r²SCAN+SOC predicts that holes in Cu4SnP10 (space group R3m) (remark: The undoped crystal's own electrons and holes change the coefficient by 10 μV/K or more up to 10¹⁸ per cm³ at 600 K and up to 10¹⁹ at 900 K, and the second set's often at heavier doping and lower temperature too. Those values, of which some even have their sign reversed, hang on the gap, and on giving electrons and holes the same relaxation time. r2SCAN usually makes a gap too narrow. HSE06 gives these bands a gap of 1.04 eV) has a highest power factor normalised by the relaxation time at room temperature of 28 ×10¹⁰ W/(m K² s), a highest power factor normalised by the relaxation time at 600 K of 65 ×10¹⁰ W/(m K² s) and a highest power factor normalised by the relaxation time at 900 K of 93 ×10¹⁰ W/(m K² s).

DFT-r2SCAN predicts that CaSr2O3 (space group P-3m1) (at 300 K) has a frequency ω at which the normalized cumulative κ_L reaches 50% of 75 cm-1 and a frequency ω at which the normalized cumulative κ_L reaches 90% of 195 cm-1.

r²SCAN+SOC gives hole transport in AlIn2AsSe3 (space group Cm) (remark: The undoped crystal's own electrons and holes change the coefficient by 10 μV/K or more up to 10¹⁸ per cm³ at 900 K, and the second set's often at heavier doping and lower temperature too. Those values hang on the gap, and on giving electrons and holes the same relaxation time. r2SCAN usually makes a gap too narrow. HSE06 gives these bands a gap of 1.36 eV) a highest power factor normalised by the relaxation time at room temperature of 12 ×10¹⁰ W/(m K² s), a highest power factor normalised by the relaxation time at 600 K of 21 ×10¹⁰ W/(m K² s) and a highest power factor normalised by the relaxation time at 900 K of 27 ×10¹⁰ W/(m K² s).

HSE06+SOC gives holes in YAl3N4 (space group Cm) a Seebeck coefficient S at T = 900 K and doping concentration 1e+18 cm⁻³ of 788 uV/K, a Seebeck coefficient S at T = 900 K and doping concentration 1e+19 cm⁻³ of 590 uV/K, a Seebeck coefficient S at T = 900 K and doping concentration 1e+20 cm⁻³ of 392 uV/K and a Seebeck coefficient S at T = 900 K and doping concentration 1e+21 cm⁻³ of 198 uV/K.

r²SCAN+rVV10 gives AlSiS (space group R-3m) a square root of the per-axis mean-square displacement (MSD) of Al at 0 K of 0.054 Å, a square root of the per-axis mean-square displacement (MSD) of Si at 0 K of 0.051 Å and a square root of the per-axis mean-square displacement (MSD) of S at 0 K of 0.052 Å.

DFT-r2SCAN predicts that LaMg2VN4 (space group Pmn21) has an elastic stiffness constant C11 of 189 GPa, an elastic stiffness constant C12 of 114 GPa, an elastic stiffness constant C13 of 106 GPa, an elastic stiffness constant C22 of 147 GPa, an elastic stiffness constant C23 of 74.4 GPa and an elastic stiffness constant C33 of 209 GPa.

DFT-r2SCAN gives Th2N2Se (space group P-3m1) (at 300 K) a third-order anharmonic force in classically sampled thermal configurations as a percent of the harmonic force of 12, a four-phonon scattering as a percentage of all scattering of heat-carrying phonons of 6 and a wave-like tunneling share of κ_L in percent of 0.00.

r²SCAN+rVV10 gives AlInS3 (space group Cmc2_1) (at 600 K) a median mean free path Λ of thermal energy carriers of 13 nm, a median heat-carrier speed of 2.5 km/s and a τ_median of heat-conducting phonons of 3.9 ps.

DFT-r2SCAN predicts that beta-Ti2Se has a square root of the per-axis mean-square displacement (MSD) of Ti at 0 K of 0.042 Å and a square root of the per-axis mean-square displacement (MSD) of Se at 0 K of 0.036 Å.

DFT-r2SCAN gives Ga5CoYb (space group P4/mmm) a square root of the per-axis mean-square displacement (MSD) of Yb at 0 K of 0.030 Å, a square root of the per-axis mean-square displacement (MSD) of Co at 0 K of 0.040 Å and a square root of the per-axis mean-square displacement (MSD) of Ga at 0 K of 0.044 Å.

DFT-r2SCAN gives strontium tantalum oxynitride (space group Ima2) a max. electronic part of the linear EO coefficient r of 1.34 pm/V.

DFT-r2SCAN gives ZnCaSi2N4 (space group I-4) (at 600 K) a lattice thermal conductivity along the a axis of 4.6 W/(m K), a κ_L,b of 4.6 W/(m K) and a lattice thermal conductivity along the c axis of 3.9 W/(m K).